DFT results

Mg2Au3Ag4 (#12) by DFT-LDA => ΔEf -0.31 eV per atom
TiIrGe (#62) by MS-B86bl (remark: doubtful: it includes the strain energy of another functional's geometry) => ΔEf -0.79 eV per atom
Sn2TiPtS4Te4 (Cm) by HSE06 hybrid DFT (remark: doubtful: it includes the strain energy of another functional's geometry) => ΔEf -0.47 eV per atom
ZrCoPt2 (#139) by SevenNet-l3i5 (machine-learned potential) => ΔEf -0.76 eV per atom
La3PtTe2 (#139) by rev-vdW-DF2 (remark: doubtful: it includes the strain energy of another functional's geometry) => ΔEf -1.36 eV per atom
Ag4Si2Te5Se (#8) by r2SCAN meta-GGA => ΔEf -0.10 eV per atom
Nb5WPtAl (Pmm2) by HSE06 hybrid DFT (remark: doubtful: it includes the strain energy of another functional's geometry) => ΔEf -0.32 eV per atom
Sc2IrPt (#123) by r2SCAN meta-GGA => ΔEf -1.23 eV per atom
TaNb2VN4 (#187) by MACE-MPA-0 (machine-learned potential) => ΔEf -1.01 eV per atom
MgZr4Cu (P4/mmm) by DFT (PBEsol) => ΔEf -0.07 eV per atom
Si7C2Ge5 (#5) by MS2 (remark: doubtful: it includes the strain energy of another functional's geometry) => ΔEf 0.14 eV per atom
TaNb3O10 (#6) by DFT (PBEsol) => ΔEf -2.72 eV per atom